* GaSe, doped with 10^15.3 cm⁻³ As, grown at 600 °C with anion share 1: r2SCAN log₁₀(p/cm⁻³) 15.19, thermal ionisation energy of the acceptor 0.182 eV, common logarithm of the solubility per cubic centimeter 17.32, dopant supersaturation -0.530 eV